Computed values

Pt replacing Rh in monoclinic Y2RhSi2 (#12) (1-in-6 replacement) was studied in PET-OMAD-S (machine-learned potential), where its substitution energy equals -0.29 eV.